Q: What does DFT-r2SCAN give for an O atom (bonded to 4 Ga at 1.91 to 2.11 Å) in amorphous Ga₂O₃ (pristine structure from quench run 7) (remark: such values missed their lab check; a learned potential made the glass)?
A: The quadrupole coupling C_Q of ¹⁷O is 2.15 MHz and the field-gradient asymmetry η is 0.45.

Task: estimate the HSE06 on r2SCAN geometries result for an O atom (bonded to 4 Zn at 1.90 to 2.07 Å) in amorphous In-Zn-O with In:Zn = 1:5 (pristine structure from quench run 3) (remark: such values missed their lab check; a learned potential made the glass).
Answer: quadrupole coupling C_Q of ¹⁷O 1.50 MHz

Task: estimate the HSE06 on r2SCAN geometries result for an O atom (bonded to 1 In and 2 Ga; 2.72 Å from the defect) at an O vacancy holding one H (charge -1; as H on metal; the missing O was bonded to 2 In and 1 Ga; nearest metals Ga at 1.7 Å, In at 1.8 Å, In at 2.2 Å, Ga at 3.1 Å and Ga at 3.4 Å) in amorphous In-Ga-Zn oxide (In:Ga:Zn = 3:2:1) (remark: such values missed their lab check; a learned potential made the glass; it may ionize in a larger cell; metals trap two of the electrons, and in HSE06 such forms are almost never as stable as charge +1).
Answer: quadrupole coupling C_Q of ¹⁷O 5.96 MHz

Task: estimate the HSE06 on r2SCAN geometries result for an O atom (bonded to 2 In and 2 Zn; 2.95 Å from the defect) at interstitial H (charge +1; as a hydroxyl; nearest metals Zn at 2.4 Å, Zn at 2.5 Å, Zn at 2.5 Å, Zn at 2.7 Å and In at 3.2 Å) in amorphous 1:1:4 indium-gallium-zinc oxide (remark: such values missed their lab check; a learned potential made the glass).
Answer: quadrupole coupling C_Q of ¹⁷O 2.16 MHz

Q: What does HSE06 on r2SCAN geometries give for an O atom (bonded to 2 In and 2 Zn; 2.79 Å from the defect) at interstitial H (charge -1; as a hydroxyl; nearest metals Zn at 2.4 Å, In at 2.6 Å, In at 2.7 Å, Zn at 2.8 Å and In at 2.9 Å) in amorphous In-Zn oxide (In:Zn = 2:1) (remark: such values missed their lab check; a learned potential made the glass; it may ionize in a larger cell; metals trap two of the electrons, and in HSE06 such forms are almost never as stable as charge +1; includes a lasting rearrangement of the glass)?
A: The quadrupole coupling C_Q of ¹⁷O is 3.77 MHz.

Task: estimate the HSE06 on r2SCAN geometries result for an O atom (bonded to 2 Ga and 1 Zn; 2.72 Å from the defect) at an O vacancy holding one H (charge -1; as H on metal; the missing O was bonded to 2 Ga and 1 Zn; nearest metals Ga at 1.7 Å, Zn at 1.9 Å, Ga at 2.5 Å, Zn at 3.2 Å and Ga at 3.3 Å) in amorphous 1:3:6 indium-gallium-zinc oxide (remark: such values missed their lab check; a learned potential made the glass; it may ionize in a larger cell; metals trap two of the electrons, and in HSE06 such forms are almost never as stable as charge +1).
Answer: quadrupole coupling C_Q of ¹⁷O 5.74 MHz

Q: What does HSE06 on r2SCAN geometries give for an O atom (bonded to 1 In, 1 Ga and 2 Zn; 3.28 Å from the defect) at interstitial H (charge -1; as H on metal; nearest metals Zn at 1.6 Å, Zn at 1.8 Å, In at 2.6 Å, Ga at 3.1 Å and Ga at 3.4 Å) in amorphous 2:3:1 indium-gallium-zinc oxide (remark: such values missed their lab check; a learned potential made the glass; usually not the lowest form at this charge; includes a lasting rearrangement of the glass)?
A: The quadrupole coupling C_Q of ¹⁷O is 2.53 MHz.

Q: What does LAK on r2SCAN geometries give for an O atom (bonded to 3 Ga; 3.68 Å from the defect) at interstitial H (charge +1; as a hydroxyl; nearest metals Ga at 2.4 Å, Zn at 2.7 Å, Ga at 2.8 Å, Zn at 2.8 Å and Ga at 3.4 Å) in amorphous Ga-Zn-O with Ga:Zn = 1:1 (remark: such values missed their lab check; a learned potential made the glass)?
A: The quadrupole coupling C_Q of ¹⁷O is 5.00 MHz.

Q: What does HSE06 on r2SCAN geometries give for an O atom (bonded to 3 In and 1 Ga at 2.08 to 2.26 Å) in amorphous In-Ga-O with In:Ga = 1:1 (pristine structure from quench run 6) (remark: such values missed their lab check; a learned potential made the glass)?
A: The quadrupole coupling C_Q of ¹⁷O is -2.64 MHz.

Task: estimate the DFT-r2SCAN result for an O atom (bonded to 2 In, 1 Ga and 1 Zn; 3.30 Å from the defect) at an O vacancy holding one H (charge +1; as H on metal; the missing O was bonded to 1 In and 2 Zn; nearest metals Zn at 1.9 Å, Zn at 1.9 Å, In at 2.8 Å, Ga at 3.2 Å and Ga at 3.4 Å) in amorphous 1:1:2 indium-gallium-zinc oxide (remark: such values missed their lab check; a learned potential made the glass).
Answer: quadrupole coupling C_Q of ¹⁷O -2.39 MHz and field-gradient asymmetry η 0.23

Q: What does HSE06 on r2SCAN geometries give for an O atom (bonded to 3 Ga; 2.21 Å from the defect) at an O vacancy with two H 3.9 and 4.1 Å away (charge 0; as two H on metals; the missing O was bonded to 3 Ga; the metals nearest to the vacant site are Ga at 2.1 Å, Ga at 2.1 Å, Ga at 2.8 Å, Ga at 2.9 Å and Ga at 2.9 Å) in amorphous In-Ga-O with In:Ga = 1:5 (remark: such values missed their lab check; a learned potential made the glass; includes a lasting rearrangement of the glass)?
A: The quadrupole coupling C_Q of ¹⁷O is -3.95 MHz.

Task: estimate the DFT-r2SCAN result for an O atom (bonded to 3 In at 2.05 to 2.16 Å) in amorphous In-Zn-O with In:Zn = 5:1 (pristine structure from quench run 5) (remark: such values missed their lab check; a learned potential made the glass).
Answer: quadrupole coupling C_Q of ¹⁷O 3.80 MHz and field-gradient asymmetry η 0.62

Q: What does LAK on r2SCAN geometries give for an O atom (bonded to 1 Ga and 3 Zn; 3.99 Å from the defect) at an O vacancy (charge 0; the missing O was bonded to 1 Ga and 3 Zn; nearest metals Ga at 1.5 Å, Zn at 1.6 Å, Zn at 2.7 Å, Zn at 2.8 Å and Zn at 3.1 Å) in amorphous Ga-Zn-O with Ga:Zn = 1:5 (remark: such values missed their lab check; a learned potential made the glass)?
A: The quadrupole coupling C_Q of ¹⁷O is 2.57 MHz.

Task: estimate the LAK on r2SCAN geometries result for an O atom (bonded to 2 Ga and 1 Zn; 3.66 Å from the defect) at an O vacancy (charge 0; the missing O was bonded to 2 Ga and 1 Zn; nearest metals Zn at 1.3 Å, Ga at 1.6 Å, Ga at 2.8 Å, Ga at 3.2 Å and Ga at 3.5 Å) in amorphous Ga-Zn-O with Ga:Zn = 2:1 (remark: such values missed their lab check; a learned potential made the glass; includes a lasting rearrangement of the glass).
Answer: quadrupole coupling C_Q of ¹⁷O 5.11 MHz

Q: What does HSE06 on r2SCAN geometries give for an O atom (bonded to 3 In and 1 Ga at 1.86 to 2.43 Å) in amorphous 4:1:1 indium-gallium-zinc oxide (pristine structure from quench run 6) (remark: such values missed their lab check; a learned potential made the glass; the sign means little, as η is near 1)?
A: The quadrupole coupling C_Q of ¹⁷O is 2.79 MHz.

Q: What does LAK on r2SCAN geometries give for an O atom (bonded to 2 In and 1 Ga; 3.96 Å from the defect) at two interstitial H from a split H2 (charge 0; as one H on metal and a hydroxyl; the metals nearest to either H are In at 1.8 Å, Ga at 2.6 Å, In at 2.7 Å, In at 2.7 Å and In at 2.8 Å) in amorphous In-Ga-O with In:Ga = 2:1 (remark: such values missed their lab check; a learned potential made the glass)?
A: The quadrupole coupling C_Q of ¹⁷O is 5.45 MHz.

Task: estimate the DFT-r2SCAN result for an O atom (bonded to 2 Ga and 1 Zn; 3.91 Å from the defect) at interstitial H (charge -1; as H on metal; nearest metals Ga at 1.6 Å, Zn at 1.8 Å, Ga at 2.8 Å, Ga at 2.9 Å and Ga at 3.0 Å) in amorphous 1:4:1 indium-gallium-zinc oxide (remark: such values missed their lab check; a learned potential made the glass; usually not the lowest form at this charge).
Answer: quadrupole coupling C_Q of ¹⁷O 5.92 MHz and field-gradient asymmetry η 0.21

Task: estimate the DFT-r2SCAN result for an O atom (bonded to 3 Ga; 3.28 Å from the defect) at an O vacancy (charge +2; the missing O was bonded to 3 Ga; nearest metals Ga at 2.0 Å, Ga at 2.2 Å, Ga at 2.2 Å, Ga at 3.1 Å and Ga at 3.6 Å) in amorphous Ga-Zn oxide (Ga:Zn = 5:1) (remark: such values missed their lab check; a learned potential made the glass; the sign means little, as η is near 1).
Answer: quadrupole coupling C_Q of ¹⁷O 4.34 MHz and field-gradient asymmetry η 0.90

Q: What does HSE06 on r2SCAN geometries give for an O atom (bonded to 2 In and 1 Zn; 3.50 Å from the defect) at an O vacancy holding two H (charge +2; as one H on metal and a hydroxyl; the missing O was bonded to 3 In; nearest metals In at 1.9 Å, In at 2.3 Å, In at 2.7 Å, Zn at 3.3 Å and Zn at 3.4 Å) in amorphous In-Zn oxide (In:Zn = 1:1) (remark: such values missed their lab check; a learned potential made the glass; includes a lasting rearrangement of the glass)?
A: The quadrupole coupling C_Q of ¹⁷O is 5.46 MHz.

Task: estimate the HSE06 on r2SCAN geometries result for an O atom (bonded to 2 In and 1 Ga; 3.18 Å from the defect) at interstitial H (charge -1; as a hydroxyl; nearest metals Ga at 2.6 Å, Ga at 2.7 Å, In at 2.7 Å, In at 2.8 Å and In at 3.2 Å) in amorphous 3:1:1 indium-gallium-zinc oxide (remark: such values missed their lab check; a learned potential made the glass; metals trap two of the electrons, and in HSE06 such forms are almost never as stable as charge +1).
Answer: quadrupole coupling C_Q of ¹⁷O 5.67 MHz

Q: What does LAK on r2SCAN geometries give for an O atom (bonded to 3 Ga; 2.88 Å from the defect) at an O vacancy (charge 0; the missing O was bonded to 1 Ga and 3 Zn; nearest metals Ga at 1.4 Å, Zn at 2.0 Å, Zn at 2.4 Å, Zn at 2.5 Å and Ga at 3.4 Å) in amorphous Ga-Zn oxide (Ga:Zn = 1:2) (remark: such values missed their lab check; a learned potential made the glass; includes a lasting rearrangement of the glass)?
A: The quadrupole coupling C_Q of ¹⁷O is 4.98 MHz.

Task: estimate the LAK on r2SCAN geometries result for an O atom (bonded to 1 In and 3 Zn; 3.10 Å from the defect) at an O vacancy (charge 0; the missing O was bonded to 3 Zn; nearest metals Zn at 1.5 Å, Zn at 1.7 Å, Zn at 1.7 Å, Zn at 2.9 Å and Zn at 3.2 Å) in amorphous In-Zn-O with In:Zn = 1:2 (remark: such values missed their lab check; a learned potential made the glass; the sign means little, as η is near 1).
Answer: quadrupole coupling C_Q of ¹⁷O -1.97 MHz

Q: What does DFT-r2SCAN give for an O atom (bonded to 2 In and 1 Zn; 3.80 Å from the defect) at an O vacancy (charge 0; the missing O was bonded to 2 In and 2 Zn; nearest metals Zn at 1.4 Å, In at 1.8 Å, Zn at 2.3 Å, In at 3.1 Å and Zn at 3.2 Å) in amorphous 1:3:2 indium-gallium-zinc oxide (remark: such values missed their lab check; a learned potential made the glass)?
A: The quadrupole coupling C_Q of ¹⁷O is 5.17 MHz and the field-gradient asymmetry η is 0.49.

Task: estimate the DFT-r2SCAN result for an O atom (bonded to 2 In and 2 Zn; 2.41 Å from the defect) at an O vacancy (charge +2; the missing O was bonded to 2 In and 1 Zn; nearest metals Zn at 2.1 Å, In at 2.4 Å, In at 2.8 Å, Zn at 3.1 Å and Zn at 3.1 Å) in amorphous 2:1:3 indium-gallium-zinc oxide (remark: such values missed their lab check; a learned potential made the glass; includes a lasting rearrangement of the glass).
Answer: quadrupole coupling C_Q of ¹⁷O 1.79 MHz and field-gradient asymmetry η 0.60

Q: What does DFT-r2SCAN give for an O atom (bonded to 1 In and 2 Ga at 1.84 to 2.11 Å) in amorphous In-Ga-O with In:Ga = 1:2 (pristine structure from quench run 5) (remark: such values missed their lab check; a learned potential made the glass)?
A: The quadrupole coupling C_Q of ¹⁷O is 4.35 MHz and the field-gradient asymmetry η is 0.37.

Task: estimate the HSE06 on r2SCAN geometries result for an O atom (bonded to 2 In and 1 Ga; 3.91 Å from the defect) at an O vacancy (charge 0; the missing O was bonded to 2 In and 1 Ga; nearest metals In at 1.6 Å, Ga at 1.6 Å, In at 2.3 Å, In at 3.2 Å and Ga at 3.5 Å) in amorphous In-Ga-O with In:Ga = 3:1 (remark: such values missed their lab check; a learned potential made the glass).
Answer: quadrupole coupling C_Q of ¹⁷O 6.07 MHz

Q: What does DFT-r2SCAN give for an O atom (bonded to 1 In, 1 Ga and 1 Zn; 1.65 Å from the defect) at interstitial H (charge +1; as a hydroxyl; nearest metals Ga at 2.4 Å, Ga at 2.4 Å, Zn at 2.6 Å, Zn at 2.7 Å and In at 2.8 Å) in amorphous In-Ga-Zn oxide (In:Ga:Zn = 1:2:1) (remark: such values missed their lab check; a learned potential made the glass)?
A: The quadrupole coupling C_Q of ¹⁷O is 3.56 MHz and the field-gradient asymmetry η is 0.17.